compound, case, functional, remark, thermodynamic energy threshold E_thr at 0 K [eV]
the gas-phase dissociative ionization e⁻ + GaMe(OSiH3) → Ga(OSiH3)⁺ + CH3 + 2 e⁻, -, CCSD(T)//ωB97X-D3(BJ), not checked against measurements, 10.47
dissociative ionization of gaseous RhCl(OH) into Rh(OH) + Cl⁺ + 2 e⁻ by electron impact, -, PBE0-D3(BJ)//ωB97X-D3(BJ), not checked against measurements, 16.55
the gas-phase dissociative electron attachment e⁻ + GeH2Br → GeH2⁻ + Br, -, PBE0-D3(BJ)//ωB97X-D3(BJ), not checked against measurements, 1.45
gas-phase ion-pair formation e⁻ + TiMe3 → TiMe2⁺ + CH3⁻ + e⁻, -, ωB97M-V//ωB97X-D3(BJ), not checked against measurements, 9.33
the gas-phase dissociative ionization e⁻ + Zn(nPr) → Zn + nPr⁺ (rearranged) + 2 e⁻, -, CCSD(T)//ωB97X-D3(BJ), not checked against measurements, 7.86
dipolar dissociation (DD) channel e⁻ + IrOCl2 → O⁻ + [IrCl2]⁺ + e⁻ (gas phase), -, PBE0-D3(BJ)//ωB97X-D3(BJ), not checked against measurements, 12.64
dissociative electron attachment to gas-phase InHFCl yielding H⁻ and InFCl, -, ωB97M-V//ωB97X-D3(BJ), not checked against measurements, 2.15
dissociative ionization of gaseous InOI into InI + O⁺ + 2 e⁻ by electron impact, -, PBE0-D3(BJ)//ωB97X-D3(BJ), not checked against measurements, 16.04
gas-phase DEA reaction WOBr + e⁻ → WBr⁻ + O, -, r2SCAN-D4//ωB97X-D3(BJ), not checked against measurements; a ground state's spin is unsure, 6.30
gas-phase ion-pair formation e⁻ + Ru(CO)(PMe3) → Ru(PMe3)⁻ + CO⁺ + e⁻, -, ωB97M-V//ωB97X-D3(BJ), not checked against measurements; a ground state's spin is unsure; spin-contaminated, 15.84
dissociative ionization of gaseous SnI2 into SnI + I⁺ + 2 e⁻ by electron impact, -, PBE0-D3(BJ)//ωB97X-D3(BJ), not checked against measurements, 13.05
gas-phase dissociative ionization e⁻ + VO(OMe)2 → V(OMe)2 + O⁺ + 2 e⁻, -, PBE0-D3(BJ)//ωB97X-D3(BJ), not checked against measurements, 19.51
the gas-phase dissociative ionization e⁻ + Cu(OH)2 → Cu(OH) + OH⁺ + 2 e⁻, -, B2GP-PLYP-D3(BJ)//ωB97X-D3(BJ), not checked against measurements; the double hybrid and the other functionals disagree, 15.22
the gas-phase dissociative electron attachment e⁻ + MoF(NH2) → MoF⁻ + NH2, -, B2GP-PLYP-D3(BJ)//ωB97X-D3(BJ), not checked against measurements; a ground state's spin is unsure, 2.76
dissociative ionization of gaseous SiHF2I into SiHF2 + I⁺ + 2 e⁻ by electron impact, -, r2SCAN-D4//ωB97X-D3(BJ), not checked against measurements, 13.66
the gas-phase dissociative electron attachment e⁻ + Nb(NtBu) → Nb⁻ + NtBu, -, r2SCAN-D4//ωB97X-D3(BJ), not checked against measurements; an atom's spin-orbit lowering may be too small, 4.61
dissociative ionization of gaseous NiOCl into NiCl + O⁺ + 2 e⁻ by electron impact, -, PBE0-D3(BJ)//ωB97X-D3(BJ), not checked against measurements, 17.34
electron ionization of gaseous AlH(NH3) with neutral loss of AlH to leave NH3⁺ and 2 free electrons, -, CCSD(T)//ωB97X-D3(BJ), not checked against measurements, 10.65
dissociative electron attachment to gas-phase SFBr yielding F⁻ and SBr, -, PBE0-D3(BJ)//ωB97X-D3(BJ), not checked against measurements, 0.13
electron ionization of gaseous Mo(CO)5(PH3) with neutral loss of Mo(CO)4(PH3) to leave CO⁺ and 2 free electrons, -, ωB97M-V//ωB97X-D3(BJ), not checked against measurements, 15.81
dissociative electron attachment to gas-phase CoBr3 yielding Br⁻ and CoBr2, -, PBE0-D3(BJ)//ωB97X-D3(BJ), not checked against measurements, -1.78
gas-phase dissociative ionization e⁻ + CdMe2 → CdMe + CH3⁺ + 2 e⁻, -, B2GP-PLYP-D3(BJ)//ωB97X-D3(BJ), not checked against measurements, 12.38
Ga⁻ formation from gaseous Ga(OAc) by electron attachment with loss of neutral OAc, -, CCSD(T)//ωB97X-D3(BJ), not checked against measurements; an atom's spin-orbit lowering may be too small, 4.51
gas-phase dissociative ionization e⁻ + AlMe2(Me-amd) → AlMe(Me-amd) + CH3⁺ + 2 e⁻, "Me-amd: N,N'-dimethylacetamidinato", PBE0-D3(BJ)//ωB97X-D3(BJ), not checked against measurements, 13.49